Simulation summary

formula & symmetry & method & band gap Eg including spin-orbit coupling (r2SCAN) [eV] & experiment \\
\hline
SnCs2P2Se6 & P2_1/c, #14 & r²SCAN+SOC & 2.21 & band gap 2.06 eV (monoclinic) \\
C11H14O3S2 & P2_1, #4 & r²SCAN+SOC & 3.45 & - \\
Na3Cu3As2 & R-3m & r²SCAN+SOC & 0.40 & - \\
MgSnGe2Cl8 & P-1 & r²SCAN+SOC & 3.03 & - \\
TlRbGeI4 & I4mm, #107 & r²SCAN+SOC & 0.77 & - \\
Sn(CH3)2(SCN)2 & Pmmn, #59 & r²SCAN+SOC & 4.20 & - \\
Ra3Sc2UO9 & P-3m1 & r²SCAN+SOC & 1.80 & - \\
BeLuTlF6 & P2_1/m, #11 & r²SCAN+SOC & 5.47 & - \\
C3H9AlO9 & R-3, #148 & r²SCAN+SOC & 5.72 & - \\
VHfAgO5 & C2/c, #15 & r²SCAN+SOC & 2.22 & - \\
In2TiF8 & C2/m & r²SCAN+SOC & 2.15 & - \\
pyrite-type ZnS2 & - & r²SCAN+SOC & 1.81 & band gap 2.7 eV \\